CdHgBi2As2 (space group Pm) by r2SCAN => theoretical density 8.910 g cm⁻³, mean nearest-neighbour distance 2.865 Å, average distance from Hg to its 6 nearest neighbors 3.125 Å, average distance from Cd to its 6 nearest neighbors 3.084 Å
CsAgPo (space group P4/nmm, tetragonal) by r2SCAN => theoretical density 6.456 g cm⁻³, mean nearest-neighbour distance 3.299 Å, lattice parameter a 5.205 Å, c lattice constant 8.542 Å, Cs-site bond length averaged over the 9 nearest neighbours 3.888 Å